G0W0@r2SCAN (with r2SCAN's spin-orbit coupling added) gives orthorhombic SbTeBr (space group Pnma) a calculated lowest direct G₀W₀ quasiparticle gap including SOC of 1.52 eV and a calculated energy of the minimum direct gap above Eg in G₀W₀ with SO coupling of 0.06 eV.

G0W0@r2SCAN (with r2SCAN's spin-orbit coupling added) gives tetragonal InAlSb₂ (space group P-4m2) a calculated lowest direct G₀W₀ quasiparticle gap including SOC of 1.17 eV and a calculated energy of the minimum direct gap above Eg in G₀W₀ with SO coupling of 0.00 eV.